Computed values

Ta3NbGa4 (Cm); PET-MAD-S 1.6 (machine-learned potential); K_0 157 GPa
TiS (P63/mmc), -2.4% biaxial strain in the (10-10) plane, other dimensions held; HISS (remark: doubtful: the average over energy may be far from the value at the Fermi level itself, and can even change the other way); average DOS within approximately ±0.2 eV of the Fermi level 0.298 states/eV per atom
CuRu₇ (Cmm2, No. 35); DFT-r2SCAN; average DOS within approximately ±0.2 eV of the Fermi level 0.938 states/eV per atom
Hf₂N₄Zr₃ (P3̄m1, No. 164); DFT-r2SCAN; formation energy per atom -1.74 eV/atom